{"compound": "In₂Ag₁₂AlGa", "space_group": "I4/mmm, No. 139", "method": "GGA-PBEsol", "R(589 nm) [%]": 82.06, "refractive index at a wavelength of 589 nm": 0.954, "extinction coefficient k at 193 nm": 1.574}
{"compound": "Ca2AgCu3P4", "space_group": "P-4m2", "system": "Sb substituting for P (site 3 of 3), 25% Sb", "method": "GGA-PBEsol", "R(589 nm) [%]": 42.99, "extinction coefficient k at 589 nm": 2.207, "refractive index at a wavelength of 193 nm": 1.470, "extinction coefficient k at 193 nm": 1.921}
{"compound": "cubic HgTe", "space_group": "F-43m, No. 216", "system": "Sb incorporated on the Hg sublattice (SbHg), Sb doping level: 12.5%", "method": "r²SCAN", "R(589 nm) [%]": 35.07, "refractive index at a wavelength of 589 nm": 3.310, "extinction coefficient k at 589 nm": 1.347, "refractive index at a wavelength of 193 nm": 1.352, "extinction coefficient k at 193 nm": 2.015}
{"compound": "MgIn₃Ga₂O₈", "space_group": "Imm2, No. 44", "method": "GGA-PBEsol", "R(589 nm) [%]": 3.777, "refractive index at a wavelength of 589 nm": 1.377, "extinction coefficient k at 589 nm": 0.273, "refractive index at a wavelength of 193 nm": 2.291, "extinction coefficient k at 193 nm": 0.735}
{"compound": "ZrTeSe₄", "space_group": "P2/m, No. 10", "system": "vanadium incorporated on the Zr sublattice, site fraction 1/4", "method": "rev-vdW-DF2", "R(589 nm) [%]": 48.06, "refractive index at a wavelength of 589 nm": 4.225, "extinction coefficient k at 589 nm": 2.288, "refractive index at a wavelength of 193 nm": 1.217, "extinction coefficient k at 193 nm": 1.563}
{"compound": "TiTeSe₄O₁₂", "space_group": "P-1, No. 2", "method": "HSE06+BSE", "R(589 nm) [%]": 17.03, "refractive index at a wavelength of 589 nm": 2.405}
{"compound": "PtAuB₂", "space_group": "F222, No. 22", "method": "MVS", "R(589 nm) [%]": 34.02, "refractive index at a wavelength of 589 nm": 2.052, "refractive index at a wavelength of 193 nm": 1.675, "extinction coefficient k at 193 nm": 1.931}
{"compound": "WTiSiGe₃", "space_group": "C2, No. 5", "method": "r²SCAN", "R(589 nm) [%]": 54.51, "refractive index at a wavelength of 589 nm": 4.326, "extinction coefficient k at 589 nm": 3.109, "refractive index at a wavelength of 193 nm": 1.995, "extinction coefficient k at 193 nm": 3.457}